According to GGA-PBEsol, SrMgAu<sub>2</sub>Ga<sub>2</sub> in C2/m has a calculated band gap of 0.0 eV. At the LDA level, Y4BS3 in Cmmm shows a calculated band gap of 0.0 eV.